formula & symmetry & case & theory & result \\
\hline
HfSn$_{3}$O$_{8}$ & P2/m & Ga on the Sn site ($\mathrm{Ga_{Sn}}$) (site 2 of 2), 1 of 6 replaced & PBE & lattice parameter a 4.829 Å; b 3.208 Å; unit-cell edge length c 9.647 Å; mean dopant-site bond length (CN = 6) 2.028 Å; volume change per atom -1.524 % \\
C15 CaIr$_{2}$ & - & Pt on the Ir site ($\mathrm{Pt_{Ir}}$), 1 of 16 replaced & PBEsol & lattice parameter a 7.492 Å; mean dopant-site bond length (CN = 6) 2.683 Å; volume change per atom 0.279 % \\
PtAg & P$\bar{6}$m2 & - & PBE & lattice parameter a 2.810 Å; unit-cell edge length c 4.814 Å; calculated density 15.28 g cm⁻³; average nearest-neighbor distance ⟨d$_{NN}$⟩ 2.810 Å; shortest interatomic contact 2.810 Å \\
TaNb$_{2}$N$_{3}$ & P2$_{1}$/m & - & PBEsol & lattice parameter a 5.431 Å; b 3.059 Å; unit-cell edge length c 7.595 Å; cell angle beta (conventional cell) 91.72 deg \\